Compound, Symmetry, System, Method, Remark, Result
silicon (100) surface in the 2×1 reconstruction with one hydrogen atom bonded to each dimer atom, -, "F atom (bonded to Ta; F-Ta 1.87 Å; one of 4 alike) of intact adsorbed TaF5, coverage 0.85 per nm²", r2SCAN on r2SCAN+rVV10 geometries, "less sure, as electrons probably drifted into a level that the hole pulls down", "Bader charge on core-ionised F, counting the hole's positive charge 0.06 e; gain in QTAIM electron population of the adsorbate due to the core hole (exaggerates the charge transfer) 0.16"
amorphous Al2O3 with 7.2 OH groups/nm², -, "F atom (in CHF2; bonded to C; one of 2 alike) of reacted CF2 (turned into CH2F2O (with H2O from the slab, with no bond to the surface)), coverage 0.90 per nm²", r2SCAN on r2SCAN+rVV10 geometries, "one small patch, and a learned potential made the glass; the surface is metastable, as it has a lower form; other products may be lower", "Bader charge on F in the ground state -0.67 e; Bader charge on core-ionised F, counting the hole's positive charge 0.07 e; gain in QTAIM electron population of the adsorbate due to the core hole (exaggerates the charge transfer) 0.18"
hexagonal GaN, -, "F–F complex (F_i–F_N), charge +1, atom: F with 2 Ga at 1.92 to 1.93 Å and 1 F at 2.13 Å, part of the defect", r²SCAN, -, ground-state Bader charge of F -0.80 e
TaN, P-6m2, "F interstitial defect, most stable site, F next to 3 Ta and 6 N", r²SCAN, -, q_Bader(F) -0.72 e; V_Bader(F) 6.5 Å³